DFT results

Compound; Symmetry; System; Functional; Remark; Result
BaLa2Se3; P-3m1; (10-10) slab, 11.3 Å thick layer; DFT-r2SCAN; -; "⟨d_NN⟩ 2.972 Å; slab thickness d between the centres of the outermost atoms 9.914 Å; minimum interatomic distance 2.831 Å"
MgAu2ZnAl; P3m1; (11-20) slab, 6.7 Å thick layer; DFT-PBEsol; doubtful; work function 4.3 eV
CaAgGe2; P21/m; (010) surface, 6.4 Å film; HISS; doubtful; work function 3.6 eV
Ni3ZnO7; R-3; N substituting for O (next to 3 Ni), 1/28 substitution; DFT-PBEsol; doubtful; calculated maximum gap around the Fermi energy 0.473 eV
Hf2WSi3C6; P3m1; neutral C-on-Si antisite (site 2 of 3), 36 atoms/cell; DFT-r2SCAN; -; density of states within about 0.4 eV of the Fermi energy 0.190 states/eV per atom
AgHS; Ama2; (110) slab, 4.3 Å thick layer; HSE12s; -; ionization potential 6.1 eV
HfZrTi2N4; P4mm; (110) surface, 11.0 Å film; DFT-r2SCAN; -; density of states within about 0.2 eV of the Fermi energy 0.363 states/eV per atom
HfNbTi2O8; Cmmm; -; DFT-HSE06; -; calculated electronic band gap 0.0 eV
Mg3S2Se; Immm; -; DFT-HSE06; -; calculated minimum vertical band gap 3.229 eV
Sc2Cu2Si3; P2_1/m; neutral Cu-on-Sc antisite (12-fold site), 28 atoms/cell; DFT-PBEsol; -; density of states within about 0.4 eV of the Fermi energy 0.263 states/eV per atom
NiO2 (nickel dioxide); P6_3mc; 2D slab, 2L; HSE06+D3; -; calculated electronic band gap 2.9 eV
TaNb6Pd; I4/mmm; neutral Nb-on-Pd antisite, 32 atoms per supercell, pure elements as reference; DFT-PBEsol; -; ΔE_f 0.2 eV